Simulation summary

OFR2 predicts that rhombohedral ordered Zr0.5Ti0.5PdSi [R3m] has a reciprocal of the direction-averaged inverse hole effective mass of 0.735 m0.
DFT (r2SCAN) predicts that orthorhombic ordered Ba0.5Sr0.5BF5 [Imm2] has a cell length a of 4.760 Å, a b of 10.23 Å, a c-axis length of 7.438 Å, a mass per unit volume of 4.002 g cm⁻³ and an average distance from each atom to its closest neighbor of 1.721 Å.
hybrid DFT (HSE06) gives NpSi [P21/m] a near-Fermi-level density of states (DOS, window half-width ≈ 0.4 eV) of 0.675 states/eV per atom and a highest spin moment of any atom of 3.458 μB.
r2SCAN+D3(BJ) gives monoclinic ordered In2SSe1.5Te0.5 [Pm] (under an applied pressure of 3 GPa) a maximum first-shell Se–neighbour separation r_max of 2.672 Å and a (V − V_0)/V_0 of -8.075 %.
DFT (PBEsol) gives monoclinic Hf2Ag2ZnF14 [C2/m] (under an applied pressure of 7.5 GPa) an atomic volume of 12 Å3/atom.
DFT (PBEsol) gives monoclinic GaAl4B3Sb8 [Cm] a heat of formation of 0.2 eV atom⁻¹.
DFT (r2SCAN) gives AcLaTl2Te3Se [C2/m] (-0.5% biaxial strain in the (001) plane) an atomic volume of 38 Å3/atom.
DFT (r2SCAN) predicts that hexagonal ordered Hg0.5Zn0.5S0.5Se0.5 [P6_3mc] has a calculated E_g^dir of 0.616 eV.